Calculated properties

Compound & Symmetry & Case & Method & Remark & Surface energy per unit area [J m⁻²] \\
\hline
L12 LiAl3 & - & (1 1 1) surface, thickness t = 6.9 Å & PBE & doubtful: it includes the strain energy of another functional's geometry & 0.79 \\
WN (tungsten mononitride) & P63mc, hexagonal & (10-10) surface, thickness t = 10.1 Å & PBE & - & 1.04 \\